* reaction SiHCl3* → SiHCl2* + Cl* on Si-terminated PtSi(011) (axes b < a < c) precovered with 6.3 Cl per nm², cell cross-section 1.58 nm^2: harmonic transition-state theory on rev-vdW-DF2 (remark: this method missed its lab check on clean surfaces' barriers; the barrier may be too high, as the path starts above the reactants' lowest state; the surface itself rearranges) log10 of the forward rate constant in s⁻¹ at 200 °C -12.7, log10 of the forward rate constant in s⁻¹ at 300 °C -8.4, log10 of the forward rate constant in s⁻¹ at 400 °C -5.5, common logarithm of the reaction probability per surface collision from the gas phase at 300 °C, layer blocking not included -22.1
* the reaction Ni(tmeda)Cl2* → Ni(CH3N(CH3)CH2CHN(CH3)CH3)Cl2* + H* on Al/Ni-terminated NiAl(110) precovered with 7.3 CH3 per nm², 1.64 nm² cell, tmeda: tetramethylethylenediamine: r²SCAN+rVV10//rev-vdW-DF2 (remark: the same calculation in rev-vdW-DF2 missed its lab check on clean surfaces' barriers; may be bound too weakly, as this method favours another spin) activation energy (E_a) relative to the adsorbed reactant state 3.22 eV, E_TS − E(gas-phase reactant) 2.24 eV, difference in gas-referenced transition-state energy between the covered and clean surfaces (covered − clean) 1.42 eV
* a rearranged form of α-cristobalite SiO2(101) with NH2, after adsorbing 1.2 HF per nm², 1.63 nm² cell: r²SCAN+rVV10 (remark: from a provisional projection; the surface is metastable, as it has a lower form) baseline mean ICOHP per surviving Si–O back bond, prior to modification, surface Si that goes on to bond 1 added F -8.91 eV, mean ICOHP per intact Si–O back bond in the modified surface, surface Si carrying 1 added F -9.21 eV
* Al(CH3)(a) → Al(a) + CH3(a) on the (110) face of RuAl exposing both Al and Ru: harmonic transition-state theory on rev-vdW-DF2 (remark: this method missed its lab check on barriers) log10 of the forward rate constant in s⁻¹ at 200 °C 2.7, log10 of the forward rate constant in s⁻¹ at 300 °C 4.2, log10 of the forward rate constant in s⁻¹ at 400 °C 5.3, log10 of the site-normalized backward rate constant in s⁻¹ at unit coverages, 300 °C 8.1